Crystal & Symmetry & System & Functional & Result \\
\hline
B2Te2O9 & P2/c & - & HSE06 & E_f -1.4 eV/atom \\
scheelite-type PbWO4 & - & temperature: 300 & r²SCAN+U & r²SCAN+U Boltzmann transport lattice thermal conductivity κ_lat along [001] at 300 K 1.37 W/(m·K) \\
Mg2CdSb2 & P42/nmc & - & r²SCAN+rVV10 & average volume per atom 29 Å^3/atom \\
CuAu-ordered InAlAs2 & P-4m2 & temperature: 300, mass of: In, mass: 27.0 & Boltzmann equation in r²SCAN+rVV10, with In's mass set to 27 & wave-like tunneling fraction of the lattice thermal conductivity at 300 K from the Boltzmann transport equation in r2SCAN with the mass of one element altered 0.12 %; r2SCAN BTE 4ph share of heat-carrying phonon scattering at T = 300 K with mass substitution on one element 17.8 %; phonon MFP at 50% κ_L accumulation at 300 K from the r2SCAN BTE with the atomic mass of one element modified 300.7 nm; lattice thermal conductivity along the a axis at 300 K from the Boltzmann transport equation in r2SCAN with the atomic mass of one element changed 48.24 W/(m·K); phonon thermal conductivity along the b axis at T = 300 K from r²SCAN Boltzmann transport calculations with the mass of one atomic species modified 48.24 W/(m·K); κ_L along c at 300 K (r2SCAN BTE, mass of one atomic species changed) 42.96 W/(m·K) \\